Calculated properties

- polar orthorhombic HfO2 with Si substituting for 6.25% of the cations, (001)-oriented film at -3% biaxial strain, single Hf30Si2O64 special quasirandom structure: DFT-r2SCAN (remark: not checked against measurements) computed bandgap (counting any defect levels) 4.75 eV
- TiO2 (rutile), (100) film at -2% biaxial strain, space group Pnnm: DFT (LDA) (remark: not checked against measurements) computed bandgap 1.98 eV
- TiO2:Zr (rutile, 1 Zr_Ti in 8 f.u.), (110) layer lattice-matched to RuO2 by in-plane strain, P1 symmetry: DD-PBE0 on r²SCAN+rVV10 geometries (remark: not checked against measurements; functionals give different space groups; for one orientation of the dopants) computed bandgap 3.18 eV
- antipolar orthorhombic (Pbca) HfO2 co-doped with 12.5 cat.% Y and 12.5 cat.% Ta, fully relaxed Hf24Y4Ta4O64 supercell, one special quasi-random structure: DFT-r2SCAN (remark: not checked against measurements) computed bandgap (counting any defect levels) 3.98 eV
- 180-degree domain wall lying in (010) in ferroelectric Pca21 HfO2, with the tetragonal pattern reversed and the polar layers in register, which is locally Pbca, strained across the polar axis by 0% along a and -3% along b: r²SCAN+rVV10 (remark: not checked against measurements) computed bandgap (of a single domain, on the supercell's k-mesh) 4.93 eV, computed bandgap (with the walls, on the supercell's k-mesh) 4.89 eV, valence-band edge shift with respect to the single domain -0.01 eV, change in conduction band minimum from the single-domain value -0.05 eV
- monoclinic (P21/c) ZrO2 with Al on 12.5% of the cation sites and compensating vacancies on 3.12% of the O sites, stress-free, one quasi-random Zr28Al4O62 cell: r²SCAN+rVV10 (remark: not checked against measurements) computed bandgap (counting any defect levels) 4.17 eV
- P42/nmc tetragonal Hf0.5Zr0.5O2, Sr on 6.25% of cation sites, compensating O vacancies on 3.12% of O sites, epitaxially strained to the (001) plane of the polar phase at 0% biaxial strain, in its own lowest-energy orientation, single Hf15Zr15Sr2O62 SQS: r²SCAN+rVV10 (remark: not checked against measurements; the tetragonal cell is distorted, and is tetragonal only on average) computed bandgap (counting any defect levels) 4.43 eV
- (Ti, C)-codoped rock-salt Al0.67Sc0.33N with 2.08% of the cations replaced by Ti and 2.08% of the anions by C, fully relaxed Al31Sc16TiCN47 supercell, one special quasi-random structure: HSE06 on r²SCAN+rVV10 geometries (remark: this method missed its lab check) computed bandgap (counting any defect levels) 2.04 eV
- P42/nmc tetragonal Hf0.5Zr0.5O2, Sm on 12.5% of cation sites, compensating O vacancies on 3.12% of O sites, fully relaxed Hf14Zr14Sm4O62 supercell, one special quasi-random structure: HSE06 on r²SCAN+rVV10 geometries (remark: not checked against measurements; the tetragonal cell is distorted, and is tetragonal only on average; nearer to cubic than to tetragonal; 4f levels left out) computed bandgap (counting any defect levels) 5.59 eV
- rutile TiO2 with 1 Ba for Ti and 2 F for O in 8 formula units, lowest arrangement found, stress-free, space group Imm2: DD-PBE0 on r²SCAN+rVV10 geometries (remark: not checked against measurements; the rutile cell is partly reconstructed) computed bandgap 4.19 eV
- ZrO2 in the polar orthorhombic Pca2₁ phase with Sr on 6.25% of the cation sublattice, layered by filling adjacent cation planes ⊥ b in turn, and charge-compensating vacancies on 3.12% of O sites, supercell of Zr30Sr2O62, σ_ij = 0 for all components: r²SCAN+rVV10 (remark: not checked against measurements) computed bandgap (counting any defect levels) 3.86 eV
- m-phase ZrO2 (P21/c) containing calcium at 3.12% and tantalum at 6.25% of all cations, fully relaxed Zr29Ta2CaO64 supercell, one special quasi-random structure: DFT-HSE06 (remark: not checked against measurements) computed bandgap (counting any defect levels) 5.14 eV
- LaScO3 with the perovskite structure, (110) thin film at a biaxial misfit strain of +2%, Pnma symmetry: DD-PBE0 on r²SCAN+rVV10 geometries (remark: not checked against measurements) computed bandgap 6.11 eV
- 6.25 cat.% Y-doped monoclinic (P21/c) ZrO2 with charge-compensating vacancies on 1.56% of the oxygen sites and the dopants filling consecutive cation planes perpendicular to the c axis of the polar phase, supercell of Zr30Y2O63, σ_ij = 0 for all components: DFT-HSE06 (remark: not checked against measurements) computed bandgap (counting any defect levels) 5.24 eV
- calcium- and silicon-codoped wurtzite AlN, with 8.33% and 8.33% of cation sites occupied, respectively, film orientation (0001), biaxial strain 0%, one Al40Ca4Si4N48 SQS, switching path: uniform, via layered hexagonal: HSE06 on r²SCAN+rVV10 geometries computed bandgap (at the transition state) 4.26 eV
- wz-Al0.75Sc0.25N with a cation-site B concentration of 8.33%, (0001)-oriented film at -1% biaxial strain, single Al32Sc12B4N48 special quasirandom structure, lowest unconstrained polarization-switching path found for 48 formula units: HSE06 on r²SCAN+rVV10 geometries computed bandgap (at the transition state) 3.93 eV